1. Nb2Ta3VC6 (P3m1): MACE-MPA-0 (machine-learned potential) energy of formation -0.56 eV per atom
2. Pd4Ni2Mg3Sb3 (Imm2): DFT-PBEsol energy of formation -0.47 eV per atom
3. Pt10GaSn (P-1): PET-OMat-S (machine-learned potential) energy of formation -0.24 eV per atom
4. ordered ZnSe0.5Te0.5 (I-42d): DFT-r2SCAN energy of formation -0.69 eV per atom
5. MnInAl (Pmmm): DFT-r2SCAN energy of formation -0.03 eV per atom
6. Mg3ZnSn2O8 (P-3m1): r2SCAN+rVV10 energy of formation -2.11 eV per atom
7. BSF (P21/m): vdW-DF3-opt1 energy of formation -1.55 eV per atom
8. LiICl (P1): DFT-PBEsol energy of formation -1.15 eV per atom
9. Pb3SeTe2 (Immm): r2SCAN+rVV10+SOC energy of formation -0.45 eV per atom
10. ordered CuGaSe0.5S0.5Te (C2): DFT-r2SCAN energy of formation -0.46 eV per atom
11. VGe2W3 (P4/mmm): DFT-r2SCAN energy of formation 0.26 eV per atom
12. C5Ge3Si2 (R3m): DFT-r2SCAN energy of formation 0.56 eV per atom